With HSE06 hybrid DFT, we obtain for a N atom occupying an O lattice site in m-HfO₂ (at the O site with 3 Hf neighbors (average distance 2.08 Å), spin moment 0 μB in the +5 charge state and 1 μB in the +4 charge state) (remark: it has rearranged away from the named sites; an unsure charge correction; such energies were too low in their lab check) a vertical emission energy for radiative capture of an electron by the defect in charge state +5 of 3.72 eV.